Computed values

formula & space group & method & magnetic moment per atom [μB per atom] \\
\hline
BiTi2O6 & P-1 & r²SCAN+rVV10 & 0.0 \\